Computed values

formula  system  theory  closest C···W contact, C of the molecule to W of the surface [angstrom]  adsorption-induced strain of the molecule's most stretched C–C bond [%]  sum of the Bader net atomic charges over the adsorbed molecule [e]
clean W(110)  3-hexyne adsorbed, 1.13 nm² cell  r2SCAN+rVV10  2.14  18  -1.23